DFT results

Calculations on the (100) surface of MgLa2Y in I-4m2 (7.4 Å film) with HISS (remark: doubtful: it includes the strain energy of another functional's geometry) yield an E_surf of 0.78 J/m^2. With PET-OMAD-S (machine-learned potential), we obtain for the (110) tetragonal In2GeSTe2 surface in I4mm, No. 107 (8.9 Å thick) (remark: doubtful: the cell's symmetry or starting geometry may have kept it from a lower structure) an E_surf of 0.23 J/m^2. With PET-OMat-S (machine-learned potential), we obtain for the (010) orthorhombic GaFeGe surface in Fddd, No. 70 (4.3 Å thick) an E_surf of 1.10 J/m^2. Calculations on the (100) surface of SrCuSeF in P4/nmm (8.0 Å film) with DFT-r2SCAN yield an E_surf of 0.61 J/m^2. With r²SCAN+rVV10, we obtain for the (110) tetragonal Al3NiPtRu surface in P4mm, No. 99 (8.6 Å thick) (remark: doubtful: it includes the strain energy of another functional's geometry) an E_surf of 1.98 J/m^2. With DFT-PBEsol, we obtain for the (0001) trigonal PtIr2 surface in P-3m1, No. 164 (13.4 Å thick) an E_surf of 2.95 J/m^2. With SevenNet-0 (machine-learned potential), we obtain for the (100) orthorhombic AgCs3F4 surface in Immm, No. 71 (4.0 Å thick) an E_surf of 0.12 J/m^2. With r²SCAN+rVV10, we obtain for the (110) surface of Ti3Pd2 in P4/mmm (6.0 Å film) (remark: doubtful: it includes the strain energy of another functional's geometry) an E_surf of 2.10 J/m^2. Calculations on the (001) tetragonal ScTbGe surface in I4/mmm, No. 139 (7.7 Å thick) with SevenNet-l3i5 (machine-learned potential) yield an E_surf of 0.52 J/m^2. With DFT-r2SCAN, we obtain for the (110) tetragonal Ni4PtFe4Mn surface in P4mm, No. 99 (5.4 Å thick) an E_surf of 2.24 J/m^2. With optB88-vdW, we obtain for the (100) surface of PtNi2Ga in I-4m2 (5.6 Å film) (remark: doubtful: it includes the strain energy of another functional's geometry) an E_surf of 2.09 J/m^2. With SOGGA, we obtain for the (0001) rhombohedral Au2PdMg4 surface in R-3m, No. 166 (7.3 Å thick) an E_surf of 0.92 J/m^2. With r²SCAN+SOC, we obtain for the (010) surface of YPt2In in P21/m (10.9 Å film) (remark: doubtful: it includes the strain energy of another functional's geometry) an E_surf of 1.46 J/m^2. With SevenNet-l3i5 (machine-learned potential), we obtain for the (010) orthorhombic PdK2F3Br surface in Amm2, No. 38 (14.8 Å thick) an E_surf of 0.31 J/m^2. Calculations on the (100) tetragonal Zn2CdO3 surface in I-4m2, No. 119 (8.3 Å thick) with DFT-PBEsol yield an E_surf of 0.94 J/m^2. With SevenNet-0 (machine-learned potential), we obtain for the (11-20) hexagonal YCaS2 surface in P6_3/mmc, No. 194 (9.7 Å thick) an E_surf of 0.72 J/m^2. Calculations on the (110) surface of HfSnS3Se in Imm2 (5.2 Å film) with HSE12s (remark: doubtful: it includes the strain energy of another functional's geometry) yield an E_surf of 0.36 J/m^2. With DFT-HSE06, we obtain for the (010) monoclinic CdAg2SiS3Se surface in Cm, No. 8 (11.7 Å thick) an E_surf of 0.36 J/m^2. Calculations on the (001) orthorhombic IrTiGe surface in Pnma, No. 62 (11.0 Å thick) with DFT-r2SCAN yield an E_surf of 2.21 J/m^2. Calculations on the (11-20) rhombohedral AuNiPd2 surface in R-3m, No. 166 (5.5 Å thick) with SevenNet-0 (machine-learned potential) yield an E_surf of 1.39 J/m^2. With DFT-PBEsol, we obtain for the (010) orthorhombic SnNb surface in Cmcm, No. 63 (10.2 Å thick) an E_surf of 1.27 J/m^2. Calculations on the (100) orthorhombic Ag2ClBr surface in Fmm2, No. 42 (5.6 Å thick) with DFT-PBEsol yield an E_surf of 0.14 J/m^2. Calculations on the (100) tetragonal K4H3F surface in I4/mmm, No. 139 (11.0 Å thick) with DFT-HSE06 yield an E_surf of 0.15 J/m^2. With HISS, we obtain for the (010) monoclinic Pd5Pt2Fe2 surface in C2/m, No. 12 (5.7 Å thick) (remark: doubtful: it includes the strain energy of another functional's geometry) an E_surf of 1.56 J/m^2.